{"formula": "amorphous SiO2 with 4.1 OH per nm²", "case": "reaction O-[C3H9Si]* + HfCp2Me2 → O-Hf(C5H5)2Me* + [C3H9Si]Me (HfCp2Me2 = bis(cyclopentadienyl)dimethylhafnium) at a full inhibitor layer of (dimethylamino)trimethylsilane (bound by SiMe3(NMe2) + H* → SiC3H9* + C2H7N; 2.8 per nm²), 1.45 nm² cell", "xc": "ωB97M-V//r2SCAN+rVV10", "remark": "not checked against measurements; a higher saddle may lie on the way; from a constrained structure, not a true saddle; one patch of a glass that a learned potential made; the slab has a lower form", "TS energy relative to separated reactants [eV]": 2.26, "activation energy from the adsorbed state [eV]": 2.96}